Computed values

Q: What does DFT-HSE06 give for Bi₄SnSiO₁₀ (space group Cm, no. 8) (remark: doubtful: it includes the strain energy of another functional's geometry)?
A: The excess enthalpy over a mechanical mixture of Cmc21 Bi₂SiO₅ and Cmc21 Bi₂SnO₅ is 3.669 meV per atom.